Simulation summary

Calculations on a Ga atom (bonded to 4 O; 3.60 Å from the defect) at an O vacancy (charge +2; the missing O was bonded to 2 In and 1 Zn; nearest metals In at 2.0 Å, In at 2.1 Å, Zn at 2.8 Å, Zn at 3.5 Å and Ga at 3.6 Å) in InGaZnO$_4$ with an amorphous structure with r²SCAN (remark: not checked against measurements; a learned potential made the glass; includes a lasting rearrangement of the glass; without the cell's charged background, about 0.2 eV higher per unit of positive charge; with the core hole its sign may differ) yield a Ga 1s binding energy shift in the initial-state approximation, relative to the Ga mean in the pristine film of 0.10 eV and an initial-state chemical shift of the Ga 1s XPS binding energy from the same atom's defect-free value of 0.18 eV. Calculations on a Ga atom (bonded to 5 O; 2.88 Å from the defect) at interstitial H (charge +1; as a hydroxyl; nearest metals Ga at 2.2 Å, Ga at 2.3 Å, Ga at 2.6 Å, Ga at 2.9 Å and Ga at 2.9 Å) in Ga$_2$O$_3$ with an amorphous structure with r²SCAN (remark: not checked against measurements; a learned potential made the glass; includes a lasting rearrangement of the glass; without the cell's charged background, about 0.2 eV higher per unit of positive charge; with the core hole its sign may differ) yield a Ga 1s binding energy shift in the initial-state approximation, relative to the Ga mean in the pristine film of -0.07 eV and an initial-state chemical shift of the Ga 1s XPS binding energy from the same atom's defect-free value of 0.09 eV.